Formula  Space group  Case  Theory  Remark  Result  expt.
rhombohedral SnB₂VO₆  R-3, #148  -  PBEsol+U  -  maximum spin magnetic moment on a single atom 1.032 Bohr magnetons  -
triclinic Ag₄In₄Se₅S₃  P1, #1  -2% (001) biaxial strain  DFT (PBEsol)  -  strain energy per atom 4.411 meV atom⁻¹; mean biaxial stress (tension positive) -1.275 GPa  -
orthorhombic La₃Rh₂InGa₂  Amm2, #38  -  r2SCAN meta-GGA  -  calculated band gap Eg 0.00 eV  -
rhombohedral Sn₄SiGe₃  R3m, #160  -  r2SCAN meta-GGA  -  formation enthalpy 0.11 eV atom⁻¹  -
monoclinic RbVOI₄  C2/m, #12  -  rev-vdW-DF2  doubtful  cell volume per atom 31.6 Å^3/atom  -
cubic NbIrPb  F-43m, #216  -  r2SCAN meta-GGA  doubtful  harmonic mean of the directional hole effective masses 0.688 m_e  -
tetragonal Fe₆AlSn  P4/mmm, #123  -  AM05  -  density of electronic states g(E) within roughly 0.2 eV on either side of the Fermi level 0.812 states/eV per atom; spin polarization near the Fermi level -36.21 %; maximum spin magnetic moment on a single atom 2.614 Bohr magnetons  -
cubic LaAu₅  F-43m, #216  -  vdW-DF-cx  -  calculated band gap Eg 0.00 eV  -
rhombohedral InAlO₃  R3c, #161  -1.5% (0001) biaxial strain  evGW@r2SCAN  -  calculated band gap Eg 5.12 eV  -
cubic V₃PtN  Pm-3m, #221  -  HSE06 hybrid DFT  -  lowest Γ-point phonon frequency excluding acoustic modes (imaginary reported as negative) 149.0 cm⁻¹  -
monoclinic Ba₃Cd₄Ge₂  C2/m, #12  -  DFT (PBEsol)  -  density of electronic states g(E) within roughly 0.2 eV on either side of the Fermi level 0.502 states/eV per atom  -
orthorhombic Ga₂AlAs₃  Cmc2₁, #36  under uniaxial strain of -1.5% in the [100] direction, other dimensions fixed  r2SCAN meta-GGA  -  calculated band gap Eg 1.39 eV  -
RbPtO6I  P312  -  DFT-LDA  -  calculated band gap Eg 1.95 eV  -
rhombohedral Zr₆CSb  R-3, #148  -  SevenNet-0 (machine-learned potential)  -  stiffness matrix element C44 8.83 GPa; Poisson's ratio (Hill) 0.438; longitudinal wave velocity of the polycrystalline aggregate 3.657 km/s; transverse sound velocity vt of the polycrystalline aggregate 1.218 km/s; ΘD (elastic) 149.2 K  -
Cu2ZnSnSe4  I-42m  +6.75% shear strain between [110] and [001]  B3PW91  doubtful: the step to a band edge, which was taken from another method's bands, may not hold here  calculated band gap Eg 0.74 eV  unstrained Cu2ZnSnSe4 (tetragonal, I-4): band gap 1.0 eV
Cu2SnSb  P-6m2  -  vdW-DF2  doubtful  Fermi velocity averaged over the Fermi surface 7.180 10⁵ m/s  -